First-principles data

compound; symmetry; system; functional; remark; surface energy per unit area [J/m²]
NbHf2N3 (001); #71; 19.0 Å film; rVV10; doubtful: it includes the strain energy of another functional's geometry; 2.88
Pb4C3Ge (11-20); #156; 9.8 Å film; PET-MAD-S 1.6 (machine-learned potential); -; 0.66
AlAsN2O (010); #9; 8.7 Å film; PBEsol; -; 1.56
SnAuCu (001); #139; 6.4 Å film; PBEsol; -; 0.76
cubic thallium(I) iodide (110); -; 14.9 Å film; WC; doubtful: it includes the strain energy of another functional's geometry; 0.13
SbBN2 (11-20); #160; 4.3 Å film; PBEsol; doubtful: the cells may differ in a second way, such as a distortion that only some of them made, so their differences needn't come from the stated change; -0.33
Mo2WGe4Si2 (001); #12; 6.2 Å film; PBEsol; -; 1.71
TaVC2; R-3m; (10-10) surface, 4.4 Å film; PBEsol; -; 3.93